We ran GGA-PBEsol on the silver vanadium telluride Ag$_3$VTe$_4$ in P-43m, No. 215 ((110) in-plane biaxial strain of -1%) and found that its lowest optical phonon frequency at Γ (imaginary shown as negative) is 34.82 cm⁻¹. When InSb-IV in Cmcm (+2.4% uniaxial strain along [001]) is calculated with r2SCAN meta-GGA, the near-Fermi-level density of states (DOS, window half-width ≈ 0.4 eV) is 0.382 states/eV per atom and the uniaxial stress σ (positive in tension) is 0.382 GPa.